Calculated properties

r²SCAN predicts that an O atom (bonded to 2 Ga and 1 Zn; 2.81 Å from the defect) at interstitial H (charge -1; as H on metal; nearest metals Zn at 1.8 Å, In at 1.9 Å, Ga at 2.6 Å, Zn at 2.7 Å and Ga at 3.4 Å) in low-density non-crystalline InGaZnO$_{4}$ (mass density 5.53 g/cm³) (remark: such values missed their lab check; a learned potential made the glass; usually not the lowest form at this charge) has a ¹⁷O C_Q of 4.21 MHz and an electric field gradient asymmetry parameter of 0.51.